Calculated properties

Compound & Symmetry & Theory & Remark & Result \\
\hline
AlAgSeTe & I2$_1$2$_1$2$_1$, orthorhombic & SOGGA & doubtful & relative permittivity ε$_r$ (electronic contribution, averaged over directions) 8.214; zero-frequency electronic refractive index (directional average) 2.866 \\
Bi$_2$RbNaS$_4$ & C2, monoclinic & SG4 & - & relative permittivity ε$_r$ (electronic contribution, averaged over directions) 6.328; zero-frequency electronic refractive index (directional average) 2.516 \\
BiTlAg$_2$Cl$_6$ & R3, rhombohedral & BLYP & - & relative permittivity ε$_r$ (electronic contribution, averaged over directions) 4.211; zero-frequency electronic refractive index (directional average) 2.052; signed birefringence (n$_ε$ − n$_ω$) -0.035 \\
Cu$_2$BeBr$_4$ & I$\bar{4}$2m, tetragonal & DFT-PBEsol & - & relative permittivity ε$_r$ (electronic contribution, averaged over directions) 4.508; zero-frequency electronic refractive index (directional average) 2.123; signed birefringence (n$_ε$ − n$_ω$) -0.017 \\